Simulation summary

Within OFR2, trigonal U2PN2 in P-3m1 (remark: doubtful) is found to have a ΔHf of -1.55 eV/atom.
Within PET-OMat-S (machine-learned potential), rhombohedral CdCuPdLa in R3m (remark: without LO-TO splitting) is found to have a highest-frequency Γ mode without LO–TO splitting of 162 cm^-1.